First-principles data

Q: What does HSE give for an O atom (bonded to 2 Si at 1.60 to 1.74 Å with an angle of 120°; 2.3 Å from the defect's centre; 0.6 Å into the amorphous SiO2 from the interface) at interstitial H (charge -1; at the interface) in a stack of SiO2-covered Si(001) (model #2) (remark: one small model of the interface)?
A: The IAO partial charge on O in the ground state is -0.94 e.

Q: What does HSE give for an O atom (bonded to 4 Hf at 2.08 to 2.24 Å; 4.0 Å into the amorphous HfO2 from the interface) in a stack of HfO2 on InP(001) with In termination (remark: one small model of the interface)?
A: The IAO partial charge on O in the ground state is -0.74 e.

Q: What does HSE give for an O atom (bonded to 3 Al at 1.79 to 1.91 Å; 1.1 Å into the amorphous Al2O3 from the SiO2/Al2O3 interface nearest the channel's lower face) in a stack of (001) silicon with Al2O3 over an interlayer of SiO2 (remark: one small model of the interface)?
A: The IAO partial charge on O in the ground state is -0.90 e.

Task: estimate the HSE result for an O atom (bonded to 2 Si at 1.61 to 1.68 Å with an angle of 132°; 1.6 Å from the defect's centre; 0.1 Å into the Si from the Si/SiO2 interface at the channel's lower face) at a Si dangling bond (backed by two Si and one O) (charge +1; 0.9 Å into the Si from the Si/SiO2 interface at the channel's lower face) in a stack of La-incorporated HfO2/SiO2 on Si(001) (remark: one small model of the interface).
Answer: IAO partial charge on O in the ground state -0.85 e